Calculated properties

Calculations on Mg₆ZnGa (No. 200) with DFT-LDA yield an atomic volume of 19.1 A^3/atom. Calculations on LiNaSO₄ (No. 82) with HSE yield a calculated minimum direct band gap of 7.611 eV.